Computed values

Formula  Space group  Method  Volume per atom [Å³ per atom]
Al1 Ga4 In1 P6  Pmm2  DFT-PBEsol  21.0
Zr2MoAg  P4/mmm  DFT-r2SCAN  19.5